DFT results

At the r2SCAN level, the GaN–a-Hf₂La₂O₇ interface (remark: a learned potential made the glass) shows a dielectric layer mass density of 7.39 g/cm^3 and an insulator ε∞ of 4.08.

According to r2SCAN, the GaN–a-AlSmO₃ interface (remark: a learned potential made the glass) has a dielectric layer mass density of 5.32 g/cm^3 and an insulator ε∞ of 3.33.

According to r2SCAN, the GaN–a-Al₀.₈Ba₀.₂O₀.₈₅N₀.₃₇ interface (remark: a learned potential made the glass) has a dielectric layer mass density of 3.46 g/cm^3 and an insulator ε∞ of 3.13.

According to r2SCAN, the 4H-SiC–a-Ba₂Y₂O₅ interface (remark: a learned potential made the glass) has a dielectric layer mass density of 4.92 g/cm^3 and an insulator ε∞ of 3.53.

According to r2SCAN, the 4H-SiC–a-SrZrO₃ interface (remark: a learned potential made the glass) has a dielectric layer mass density of 4.59 g/cm^3 and an insulator ε∞ of 3.54.

According to r2SCAN, the 4H-SiC–a-Sc₀.₇Y₀.₃O₁.₅ interface (remark: a learned potential made the glass) has a dielectric layer mass density of 4.02 g/cm^3 and an insulator ε∞ of 3.95.

According to r2SCAN, the GaN–a-Ta₂O₅ interface (remark: a learned potential made the glass) has a dielectric layer mass density of 6.86 g/cm^3 and an insulator ε∞ of 3.91.

According to r2SCAN, the GaN–a-Al₀.₅Ti₀.₅O₁.₀₇N₀.₄₆ interface (remark: a learned potential made the glass) has a dielectric layer mass density of 3.31 g/cm^3 and an insulator ε∞ of 4.62.

According to r2SCAN, amorphous Sc0.7Y0.3O0.91N0.39 on 4H-SiC (remark: a learned potential made the glass) has a dielectric layer mass density of 4.07 g/cm^3 and an insulator ε∞ of 4.84.

According to r2SCAN, amorphous Al0.7Ti0.3O1.65 on GaN (remark: a learned potential made the glass) has a dielectric layer mass density of 3.06 g/cm^3 and an insulator ε∞ of 3.24.

According to r2SCAN, the GaN–a-Ta₀.₆Si₀.₄O₂.₃ interface (remark: a learned potential made the glass) has a dielectric layer mass density of 5.04 g/cm^3 and an insulator ε∞ of 3.12.

At the r2SCAN level, the 4H-SiC–a-Mg₀.₆Al₀.₄O₁.₂ interface (remark: a learned potential made the glass) shows a dielectric layer mass density of 2.82 g/cm^3 and an insulator ε∞ of 2.71.

According to r2SCAN, the 4H-SiC–a-P₀.₇Zr₀.₃O₂.₃₅ interface (remark: a learned potential made the glass) has a dielectric layer mass density of 2.68 g/cm^3 and an insulator ε∞ of 2.41.

According to r2SCAN, amorphous Si0.7P0.3O2.15 on GaN (remark: a learned potential made the glass) has a dielectric layer mass density of 2.17 g/cm^3 and an insulator ε∞ of 2.10.

According to r2SCAN, the GaN–a-Zr₀.₆Si₀.₄O₂ interface (remark: a learned potential made the glass) has a dielectric layer mass density of 3.83 g/cm^3 and an insulator ε∞ of 3.32.

At the r2SCAN level, the 4H-SiC–a-Be₂La₂O₅ interface (remark: a learned potential made the glass) shows a dielectric layer mass density of 5.30 g/cm^3 and an insulator ε∞ of 3.81.